Simulation summary

According to r²SCAN, Hg5S2SeTe2 (C2/m) has a ⟨d_NN⟩ (Hg site, 6-fold coordination) of 2.917 Å.

At the GGA-PBEsol level, monoclinic Hg6S3SeTe2 (C2/m) shows a ⟨d_NN⟩ (Hg site, 6-fold coordination) of 2.848 Å.

According to HSE06+D3, monoclinic HgPSeS2 (C2/m) has a ⟨d_NN⟩ (Hg site, 6-fold coordination) of 2.830 Å.

At the r²SCAN level, monoclinic PbHg4S3Se2 (C2/m) shows a ⟨d_NN⟩ (Hg site, 6-fold coordination) of 2.828 Å.

According to r²SCAN, monoclinic Hg4S2SeTe (C2/m) has a ⟨d_NN⟩ (Hg site, 6-fold coordination) of 2.869 Å.

At the GGA-PBEsol level, monoclinic Pb3HgSn2S6 (C2/m) shows a ⟨d_NN⟩ (Hg site, 6-fold coordination) of 2.810 Å.

According to r²SCAN, monoclinic Sr2RuHgO6 (C2/m) has a ⟨d_NN⟩ (Hg site, 6-fold coordination) of 2.338 Å.